First-principles data

## ordered Sr₀.₅Ca₀.₅PdO₃ (space group Amm2)
SevenNet-0+D3(BJ) (machine-learned potential) results
remark: doubtful: it relaxed to a cell whose proportions differ from the given one's by over 8%
bulk modulus: 132 GPa

## CuGePTe (space group R3m)
GGA-PBEsol results
bulk modulus: 68 GPa

## NaNbSe₂ (space group P6₃/mmc)
GGA-PBEsol results
bulk modulus: 68 GPa

## ZnIn2GeO6 (space group R-3)
PET-OMat-S+D3(BJ) (machine-learned potential) results
bulk modulus: 138 GPa